At the optB88-vdW level, ordered Si0.5Ge0.5BiSe3 (P31m, #157) shows a max. Γ phonon freq. (computed cell) of 418.3 cm-1 and an E_mix (ref. SiBiSe3 and GeBiSe3, both P-31m) of -0.300 meV/atom.
At the SOGGA level, ordered In0.75Ga0.25As0.25Sb0.75 (Pm, #6) shows a ΔHf of -0.04 eV per atom.
At the WC level, MgCu2S2Se (I-4m2) shows a ΔHf of -0.49 eV per atom.
At the rVV10 level, Ge2BiNbO6 (R3) shows a V/N of 16.1 Å3/atom.
According to SevenNet-l3i5 (machine-learned potential), Rb2SeF4Br2 (I4/mmm, #139) has a V/N of 27.1 Å3/atom.
According to r2SCAN, Mg2MoO5 (Cmcm, #63) has an orientationally averaged effective hole mass (harmonic average) of 1.769 m_0.
At the PBEsol level, Al4NP3 (Amm2, #38) shows a shear modulus (VRH average) of 49.54 GPa, a Hill Young's modulus EH of 127.1 GPa, a Poisson's ratio (Voigt–Reuss–Hill average) of 0.283, an empirical Vickers hardness estimate of 7.480 GPa, a speed of sound (longitudinal, polycrystalline) of 8.013 km/s and a polycrystalline transverse sound velocity of 4.410 km/s.
According to r2SCAN, Al2NP (P3m1) (-0.5% biaxial strain in the (0001) plane) has an out-of-plane strain normal to (0001) of 0.291 %.